First-principles data

crystal & symmetry & system & functional & mean lattice thermal conductivity at 300 K by the Boltzmann equation in a learned potential [W/(m K)] & lattice thermal conductivity in its best direction at 300 K by the Boltzmann equation in a learned potential [W/(m K)] & lattice thermal conductivity in its worst direction at 300 K by the Boltzmann equation in a learned potential [W/(m K)] & ratio of the best direction's lattice thermal conductivity to the worst's at 300 K by the Boltzmann equation in a learned potential & mean lattice thermal conductivity with one isotope of each element at 300 K by the Boltzmann equation in a learned potential [W/(m K)] & mean width of the phonons, as a share of their frequency, at 300 K by the Boltzmann equation in a learned potential [%] \\
\hline
Hg$_{3}$TeO$_{6}$ & No. 148 & temperature: 300 & Boltzmann equation in PET-MAD, on a structure that the potential relaxed and DFT didn't & 4.43 & 4.80 & 3.69 & 1.30 & 4.46 & 1.67 \\